Calculated properties

HSE gives the Mg_Al–Mg_Al center in AlN (aluminium nitride) (charge 0, spin 1, about Cs symmetry, nucleus: Al with 4 N at 1.86 to 1.90 Å, 1.87 Å from the atom with the most spin, mean of 2 alike) a ²⁷Al quadrupolar coupling constant of 4.57 MHz, an EFG asymmetry parameter η of 0.57, a spin density integrated over the atom's Voronoi cell of -0.004 electrons, a PAW-sphere s spin population of the atom of -0.003 electrons, an atomic p spin population ρp (PAW sphere) of -0.006 electrons and a d contribution to the site's PAW-sphere spin magnetisation of 0.003 electrons. HSE06-D3(BJ)//r²SCAN+rVV10 with a CCSD(T) cluster correction gives the etch step (*O)2SiF2 + HF(g) → (*O)SiF3 + *OH (HF breaking the Si-O back bond; once the site has reacted with 1 HF) on α-quartz SiO2(10-10) at 7.6 vicinal silanol groups/nm² (1.31 nm² cell) (remark: r2SCAN+rVV10 missed its lab check on barriers) an activation barrier relative to the adsorbed reactants of 1.79 eV, a transition-state energy relative to the separated reactants of 1.09 eV and a reverse barrier of 1.32 eV. RPBE//r²SCAN+rVV10 predicts that the etch step (*Ge)2GeI2 → the surface without it + GeI2(g) (GeI2 leaving; once the site has reacted with 1 HI) on Ge(111), with one H on each top Ge atom (1.25 nm² cell) (remark: r2SCAN+rVV10 missed its lab check on desorption) has a reaction energy to the separated products of 0.32 eV. DD-PBE0 on HSE06 geometries predicts that the S_C–S_C center in diamond (carbon) (charge -1, spin 1/2, about Cs symmetry, nucleus: S with 6 C at 1.66 to 2.10 Å and 1 S at 2.35 Å, part of the defect and with the most spin) (remark: the isotropic part lacks core polarization) has a ³³S Fermi contact hyperfine coupling of 245 MHz and a b(³³S) [A∥ = a + 2b] of 26.8 MHz. GGA-PBEsol predicts that the step along [0-11] (that of faces tilted towards (100)) on the (211) surface of W (wolfram) (Im-3m) (unreconstructed, one layer high, from the vicinal (411) surface with terraces 4.6 Å wide, for the W atom with 12 neighbours within 3.28 Å) has an atomic shift from the bulk-truncated position perpendicular to the vicinal plane (positive toward the vacuum) of 0.03 Å, an average bond length change relative to bulk of -0.7 % and a centre of the occupied d band (εd − EF) of -2.73 eV. HSE predicts that N on C's site next to O on C's site in 4H-SiC (P63mc) (on the hexagonal site of C and the quasi-cubic site of C, net spin 1 μB at charge 0 and 0 μB at charge -1, in a metastable form at charge -1) (remark: one charge is never the lowest (negative U)) has a configuration coordinate displacement ΔQ for the 0/-1 transition of 2.48 amu^½ Å and a maximum displacement of any atom between the q = 0 and q = -1 geometries of 0.29 Å. BEEF-vdW on rev-vdW-DF2 geometries gives an ordered monolayer of C6H6O (R-OH → RO* + H*, R = phenyl, H* on a surface anion) on (001) face of bare monoclinic ZrO2 (2.48 molecules per nm², 2 per cell) (remark: not checked against measurements; the surface may rebuild to a lower form) an average reaction energy per adsorbate (uncoated surface and gas as reference, negative = favourable) of -1.60 eV. GGA-PBEsol gives the band of the C-C stretch of CH bonded to two C and Hf (the lower in wavenumber of 2 such; 2 modes per cell) at the reacting site after the step O-H* + HfCp2Cl2 → O-Hf(C5H5)2Cl* + HCl on hydroxylated monoclinic HfO2(-111), with 2.3 terminal OH and 2.3 bridging OH per nm² (1.3 nm² cell) (remark: the product may have lower forms) a mean bond distance of the stretching bonds of 1.418 Å. HSE06+rVV10 on r²SCAN+rVV10 geometries gives one Sc atom on free-standing graphene with a six-atom hole (one ring) whose 6 rim atoms each carry one F (remark: the same calculation in r2SCAN+rVV10 missed its lab check; a lower state that displaces an atom of the sheet isn't counted) an adsorption energy at the most stable site, relative to the isolated atom (positive = bound) of 1.85 eV and a most favorable site energy, adatom on the perfect sheet as reference of -0.65 eV. GGA-PBEsol predicts that a single V adatom on the Ru(10-10) surface has a shortest distance to an Ru atom at the most stable adsorption site of 2.34 Å, a vertical distance above the outermost atom of the clean surface, at the minimum-energy site of 1.26 Å, a Bader charge at the most stable site of 0.83 e and an abs(ms) of the adatom from Hirshfeld partitioning, lowest-energy adsorption site of 0.00 μB. PBEsol ΔSCF on r²SCAN+rVV10 geometries gives a C atom (in C10H29N5Ta; bonded to 3 H and N; C-N 1.51 Å; one of 2 alike) of reacted Ta(NMe2)5 (split into C8H23N4Ta (on N and Si), H (on N) and C2H6N (on Si)) on bare (0001) β-Si3N4 (coverage 0.67 per nm²) (remark: not checked against measurements; the surface is metastable, as it has a lower form; other products may be lower) a ΔEB(C 1s) relative to C bonded to 3 H and N in the free Ta(NMe2)5 molecule of -0.30 eV. B3LYP-D4/C-PCM gives the third transition state in the aqueous cleavage of the Ge-O bond of Ge(OGeH3)2(OH)-OGeH3 (a cluster model of GeO2) by acid hydrolysis with H3O⁺ (3 further explicit waters, etchant at 1 mol/L, associative path; at this point: Ge-O breaks) a Ge–O distance to the leaving group of 2.438 Å and an imaginary frequency magnitude of 62 cm⁻¹.